Calculations on Li₂GeSe₃ (Cc) with HISS yield a volume of 23.5 Å^3/atom.

Calculations on Ba₂ZnGe (Amm2) with MS2 yield a volume of 33.8 Å^3/atom.

With rVV10, we obtain for Sr2AgP (R-3m) a volume of 32.9 Å^3/atom.

With DFT-r2SCAN, we obtain for InGaZnO₄ (R3m) (16 GPa) a volume of 10.9 Å^3/atom.